Calculated properties

At the ωB97M-V//ωB97X-D3(BJ) level, the gas-phase dissociation SnH(vinyl) → Sn(vinyl) + H (remark: not checked against measurements) shows a 0 K bond dissociation energy of 2.62 eV.

According to r2SCAN, P on O's site in InGaZnO4 (P2/m) (with its cations ordered, on the O site with 2 Ga + 2 Zn neighbours at a mean 2.03 Å, net spin 0 μB at charge +1 and 1 μB at charge 0, in a metastable form at charge +1) (remark: one charge is never the lowest (negative U); such values missed their lab check) has an energy released on relaxing charge state +1 from the equilibrium geometry of charge state 0 to its own of 1.00 eV.

At the RPBE level, a single Hf adatom on the Si-terminated (021) surface of C49-HfSi2 (ideal cut) (remark: the same calculation in r2SCAN missed its lab check on pure metals' adatoms; a lower path may exist; another, rearranged cut of this plane is lower; this ideal face wouldn't be stable in equilibrium) shows a diffusion barrier E_m along [100] of 1.34 eV, an E_a of diffusion ∥ [100], formation energy included, stoichiometric crystal at 300 °C of 3.18 eV, a migration energy barrier transverse to [100] of 1.82 eV and a total activation energy of diffusion (E_form + E_mig), direction perpendicular to [100], stoichiometric crystal at 300 °C of 3.66 eV.

At the HSE06 ΔSCF on r2SCAN+rVV10 geometries level, a C atom (bonded to H, 2 C and Mg; one of 6 alike) of intact adsorbed MgCp2 on non-crystalline Si3N4 functionalized with NH2 at 4.3 groups/nm² and NH at 4.3 groups/nm² (coverage 0.86 per nm²) (remark: not checked against measurements; one small patch, and a learned potential made the glass; the surface is metastable, as it has a lower form; partly dissociated, with a bond stretched by over 18%) shows a C 1s CLS (zero at C attached to H, 2 C and Mg in gas-phase Mg(Cp)2) of -2.37 eV.

According to r2SCAN+rVV10, Sr dopant on the Hf site at the 180° (010) domain wall in orthorhombic Pca2_1 HfO2 (with the tetragonal pattern reversed and the polar layers in register, which is locally Pbca, charge -2, defect at (0, 0, 0) of the non-polar parent's cell, one defect per 53 Å² of wall, wall moving with oxygen crossing the cation plane) (remark: not checked against measurements) has a ΔE‡ for motion of the undefected domain wall, same area of wall of 0.826 eV.

At the LC-ωPBE-D3(BJ)/SMD//B3LYP-D4 with no outer waters and a literature proton hydration energy level, the reaction [Ru(C2HO4)(H2O)5]²⁺ ⇌ [Ru(C2O4)(H2O)4]⁺ + H2O + H⁺ in aqueous solution (ligand, in any protonation state: oxalate) (remark: the same calculation in ωB97M-V/SMD missed its lab check; the method's mean absolute error on like measurements is 4.1 log units) shows a negative base-10 logarithm of the acid dissociation constant at 25 °C of -8.3.

At the scalar-relativistic LDA level, a neutral S atom interacting with a neutral Kr atom in vacuum (lowest electronic state found, classical scattering by the repulsive part of the potential, by centre-of-mass energy) (remark: not checked against measurements) shows a MTCS at 100 eV of 3.92 Å², a MTCS at 300 eV of 2.30 Å², a MTCS at 1000 eV of 1.10 Å² and a MTCS at 3000 eV of 0.522 Å².

At the r2SCAN+rVV10 level, the (001) crystal face of the monoclinic P21/c polymorph of HfO2 (with water at a chemical potential of -1.0 eV from a free molecule's energy at 0 K, lowest termination found) (remark: this method missed its lab check) shows a surface energy of 1.18 J/m².

At the r2SCAN ΔSCF level, an O atom (neighbours Ga at 1.88 Å (which has 4 O), Zn at 1.95 Å (4 O), Zn at 1.99 Å (4 O)) in amorphous ternary oxide containing gallium and zinc in a mole ratio of 1 to 2 (defect-free, quenched sample 2) (remark: not checked against measurements; a learned potential made the glass) shows a ΔE_B(O 1s) with respect to the pristine-film O average of -0.59 eV.

At the r2SCAN level, rocksalt-structured AlN with substitutional Ga at a cation fraction of 33.3% (stress-free, one quasi-random Al32Ga16N48 cell) shows an a of 4.103 angstrom.

According to r2SCAN on r2SCAN+rVV10 geometries, an N atom (in NH4, which has no bond to the surface; bonded to 4 H; donating 3 H bonds to O) of reacted NH3 (turned into NH4 (with H from the slab, with no bond to the surface)) on hydroxylated anatase TiO2(001), with 4.7 terminal OH per nm² (coverage 0.78 per nm²) (remark: the real surface's full reconstruction is left out; other products may be lower) has a ground-state QTAIM charge of N of -1.30 e, a N Bader charge (core-hole state, incl. hole charge) of -1.35 e and a Bader electrons gained by the adsorbate upon core-hole creation (overestimates the charge transfer) of 0.21.

According to rev-vdW-DF2, the reaction TiCp(NH)Cl3* → TiCpCl3* + NH* on N/Ti-terminated TiN(100) (remark: this method puts whole depositions too far uphill) has a reaction energy E_rxn, non-interacting separate adsorbates of 1.73 eV.

At the HSE06-D3(BJ)//r2SCAN+rVV10 level, the etch step (*O)2Si(OH)2 + HCOOH(g) → (*O)Si(OCHO)(OH)2 + *OH (HCOOH breaking the Si-O back bond) on (0001) face of alpha-quartz SiO2 bearing 9.7 geminal silanols per square nanometer (1.44 nm² cell) (remark: not checked against measurements) shows an energy change on adsorption of the intact reactant (negative if bound) of -0.61 eV, a reaction energy from separated reactants to product of 1.21 eV and a product energy relative to the separated reactants at the best site found of 0.32 eV.

According to harmonic transition-state theory on RPBE//rev-vdW-DF2, SiHF2* → SiF2* + H* on Ni/Si-terminated NiSi(111) has a log10(k_1/s⁻¹), forward step, T = 200 °C of 8.2, a log10(k_1/s⁻¹), forward step, T = 300 °C of 8.9, a log10(k_1/s⁻¹), forward step, T = 400 °C of 9.4 and a log10 of the reverse rate constant in s⁻¹ at 300 °C, per site at unit coverages of 5.1.

According to LAK on r2SCAN geometries, an In atom (neighbours O at 2.11, 2.17, 2.25, 2.25 and 2.38 Å; H at 1.87 Å; nearest metal In at 3.23 Å; 1.8 Å from the defect) at an O vacancy holding one H (charge -1; as H on metal; the missing O was bonded to 4 In; nearest metals In at 1.8 Å, In at 2.0 Å, In at 2.6 Å, In at 2.8 Å and In at 3.4 Å) in amorphous InGaZnO_x (In/Ga/Zn molar ratio 4/1/1) (remark: such values missed their lab check, which had only other elements; a learned potential made the glass; it may ionize in a larger cell; metals trap two of the electrons, and in HSE06 such forms are almost never as stable as charge +1) has a ¹¹⁵In NQCC (C_Q) of -249 MHz and a η (EFG) of 0.11.

At the r2SCAN molecular dynamics level, the recoil ejection of GeH2 from the surface of dimerized Si0.5Ge0.5(100) (2×1) precovered with one H per dimer atom and loaded with an additional 2.4 HCl per nm² (kick along the outward normal to the group GeH2 as a whole, which has 2 Ge-Ge bonds to the surface and whose Ge lies 3.11 Å below the highest atom, 1.22 nm² cell at 0 K, one trajectory after a recoil of 5.174 eV) shows an instantaneous restoring force experienced by the GeH2 moiety at time 248.9 fs of 0.03 eV/Å, an instantaneous restoring force experienced by the GeH2 moiety at time 304.2 fs of 0.03 eV/Å and an instantaneous restoring force experienced by the GeH2 moiety at time 359.31 fs of 0.02 eV/Å.

According to harmonic transition-state theory on RPBE//rev-vdW-DF2, the reaction Ru(PhEt)(chd)* → Ru(chd)* + PhEt* on Ru(10-15) (PhEt: ethylbenzene, chd: 1,3-cyclohexadiene) (remark: the barrier may be too low, as DFT didn't follow the whole path) has a log10 of the reverse rate constant in s⁻¹ at 300 °C, per site at unit coverages of 6.0 and a log10 of the reactive uptake coefficient per gas-surface collision at T = 300 °C of 0.0.

At the HSE06 level, Pt on Si's site next to interstitial O in diamond cubic Si (Fd-3m) (charge -1, spin 1/2, about Cs symmetry, nucleus: Si with 1 Pt at 2.29 Å and 3 Si at 2.32 to 2.40 Å, 2.29 Å from the atom with the most spin) (remark: sensitive to the k-mesh) shows an atomic spin population (Voronoi partitioning) of 0.025 electrons, a local s-channel spin population (PAW-sphere projection) of -0.002 electrons, a p-orbital spin population in the atom's PAW sphere of -0.004 electrons and an integrated d spin density inside the atomic PAW sphere of 0.008 electrons.

At the HSE06 on r2SCAN geometries level, a Zn atom (neighbours O at 1.98, 1.99, 2.00, 2.23 and 2.34 Å; nearest metal Zn at 2.94 Å; 4.29 Å from the defect) at interstitial H (charge 0; as H on metal; nearest metals Zn at 1.7 Å, Ga at 2.3 Å, Ga at 2.6 Å, Ga at 2.9 Å and Ga at 3.0 Å) in amorphous InGaZnO_x (In/Ga/Zn molar ratio 1/2/1) (remark: a learned potential made the glass; the isotropic part lacks core polarization; this form is never the stable one in HSE06) shows a ⁶⁷Zn isotropic hyperfine parameter A_iso of 6.0 MHz, a ⁶⁷Zn HFC tensor principal value of least magnitude of 5.1 MHz, a ⁶⁷Zn hyperfine principal value (intermediate in magnitude) of 5.6 MHz and a principal value of A(⁶⁷Zn) with the largest magnitude of 7.4 MHz.

According to r2SCAN+rVV10, a single Mg adatom on suspended graphene containing a triple vacancy (where it lands, in a periodic sheet of 69 atoms) has a work function Φ from the vacuum level on the atom's side of 3.79 eV.

At the HISS level, Mn_{Ga} in beta-Ga2O3 (on the Ga site with 6 O neighbours at a mean 2.00 Å, net spin 4 μB at charge 0 and 5 μB at charge -1) (remark: such barriers missed their lab check, and real ones can be far lower) shows a classical electron capture barrier at charge 0 from the configuration coordinate diagram of 0.00 eV and a ΔE_b for e⁻ capture (Marcus), initial charge state 0 of 0.00 eV.

At the PBEsol level, Re at the Σ13 (431)[-111] symmetric tilt grain boundary in bcc Mo (one solute atom per 1.01 nm²) (remark: only its sign in r2SCAN was checked against measurements) shows a Rice-Wang change in cleavage work per impurity atom (negative when embrittling), impurity left in place on cleavage of 0.39 eV.

According to ωB97X-D3(BJ), gaseous CrBr (name: chromium monobromide) has a Hirshfeld charge on Cr of 0.37 e, a Hirshfeld charge on Br of -0.37 e, a Hirshfeld spin density on Cr of 4.92 and a Hirshfeld spin density on Br of 0.08.

At the HSE06 level, migration of the P_{N}–V_{N} pair in w-AlN (path: the lowest for long-range travel within one plane, charge +1) (remark: a rival form or path lies close; not checked against measurements) shows a migration volume ΔV_m = ∂E_m/∂P of 4.6 Å³, a strain derivative of the migration barrier for biaxial strain in the (001) plane (tensile positive) of -21 meV/%, a (∂E_m/∂ε)_min over orientations, uniaxial stress along [100], tension positive of -47 meV/% and a highest change in migration barrier per unit tensile strain over all orientations, uniaxial stress along [100] of 53 meV/%.